Simulation summary

formula & space group & theory & result \\
\hline
BaHN & Pnma & vdW-DF-cx & calculated lowest direct bandgap 1.577 eV \\
Mg$_{4}$Sn$_{3}$GeSb$_{8}$ & P1, No. 1 & PET-OMAD-S (machine-learned potential) & average volume per atom 33 Å^3/atom \\